Computed values

## CrCuTe4 (P2/m, No. 10), (100) in-plane biaxial strain of -1.5%
DFT (PBEsol) results
remark: without LO-TO splitting
maximum zone-center phonon frequency (no LO-TO splitting): 255 cm^-1

## Ca2IrCuN2 (Pmmm, No. 47)
DFT (PBEsol) results
longitudinal acoustic velocity (polycrystalline average): 5.452 km/s
polycrystalline transverse sound velocity: 2.971 km/s
Debye temperature (elastic): 395.0 K

## TiSnSe4 (P2221, No. 17)
DFT (PBEsol) results
remark: doubtful
mean clamped-ion dielectric constant: 9.915
orientation-averaged phonon thermal conductivity at 300 K: 0.459 W/m·K
orientation-averaged phonon thermal conductivity at 300 K for isotopically pure material: 0.463 W/m·K
mean long-wavelength refractive index: 3.149

## NaLiCs2S2 (C2/m, No. 12)
PBEsol+D3(BJ) results
remark: doubtful
harmonic mean of the directional hole effective masses: 1.115 m0

## KTlTe2 (I4/mcm, No. 140)
DFT (PBEsol) results
B_0: 19 GPa

## Ti4ZnInO2 (P-6m2), +2.4% biaxial strain in the (10-10) plane
DFT (PBEsol) results
remark: without LO-TO splitting
maximum zone-center phonon frequency (no LO-TO splitting): 502 cm^-1

## Ag2MnPbSe4 (I-42m)
PBEsol+DMFT results
calculated band gap: 0.00 eV

## BaZn2MgSi2O8 (P-3)
CAM-B3LYP results
calculated smallest direct gap: 8.960 eV
Hill-averaged shear modulus G_H: 68.54 GPa
isotropic Young's modulus in the Voigt–Reuss–Hill (VRH) scheme: 173.9 GPa
C11: 255.3 GPa
C12: 102.4 GPa
C13: 58.87 GPa

## Mg4TaNbN6 (Cm, No. 8), (100) in-plane biaxial strain of +1.6%
DFT (PBEsol) results
softest optical mode frequency at q = 0 (negative if unstable): 149.9 cm^-1
mean clamped-ion dielectric constant: 5.526
mean long-wavelength refractive index: 2.351

## Mg5STe4 (I-4m2, No. 119)
MACE-MPA-0 (machine-learned potential) results
C44: 18.27 GPa
VRH Poisson's ratio: 0.346
longitudinal acoustic velocity (polycrystalline average): 4.147 km/s
polycrystalline transverse sound velocity: 2.010 km/s
Debye temperature (elastic): 212.1 K

## Rh (Fm-3m, No. 225)
DFT (PBEsol) results
B_0: 297 GPa
observed: bulk modulus 269 GPa

## CdHgZn2Se4 (P-42m, No. 111), +3% shear deformation between [110] and [001]
Stillinger-Weber (force field) results
softest optical mode frequency at q = 0 (negative if unstable): 81.77 cm^-1

## AlB4N5 (I-4m2)
DFT (PBEsol) results
remark: without LO-TO splitting
maximum zone-center phonon frequency (no LO-TO splitting): 1189 cm^-1

## AgCuGa2Te3S (Cm, No. 8), (001) in-plane biaxial strain of +3%
BEEF-vdW results
mean atomic volume: 28.7 Å³/atom

## In2Al3As2Sb3 (Imm2, No. 44)
PET-MAD-S 1.6 (machine-learned potential) results
Hill-averaged shear modulus G_H: 26.80 GPa
isotropic Young's modulus in the Voigt–Reuss–Hill (VRH) scheme: 68.83 GPa
VRH Poisson's ratio: 0.284
estimated Vickers hardness (empirical correlation): 4.047 GPa
longitudinal acoustic velocity (polycrystalline average): 4.325 km/s
polycrystalline transverse sound velocity: 2.375 km/s

## Na2CuAsTe4 (I-42m, No. 121)
r²SCAN+SOC results
remark: doubtful: it includes the strain energy of another functional's geometry
enthalpy of formation: -0.30 eV per atom

## Cs2NaNbSe4 (I-42m)
DFT (PBEsol) results
ε_s: 8.4

## ScCo2In (Fm-3m, No. 225)
DFT-LDA results
DOS near E_F (about ±0.2 eV): 0.477 states/eV per atom
average Fermi velocity: 2.792 10⁵ m/s

## Zn2HgSe2Te (Cm, No. 8), +0.75% shear deformation between [100] and [010]
PET-MAD-S 1.6 (machine-learned potential) results
remark: without LO-TO splitting
maximum zone-center phonon frequency (no LO-TO splitting): 211 cm^-1

## Cd2SrBr6 (P-62m)
PBE0 results
calculated smallest direct gap: 2.840 eV

## wurtzite AlN, (11-20)-plane biaxial strain: -2.4%, cell clamped out of plane
PET-OMAD-S (machine-learned potential) results
strain energy: 18.34 meV per atom
mean biaxial stress (tension positive): -12.14 GPa

## MgZn3S4 (P-4m2, No. 115)
DFT (PBEsol) results
ε_s: 8.4

## kesterite Cu2ZnGeS4 (I-4, No. 82)
DFT (PBEsol) results
enthalpy of formation: -0.50 eV per atom

## MgZn3S3Se (P3m1)
DFT (PBEsol) results
mean atomic volume: 20.8 Å³/atom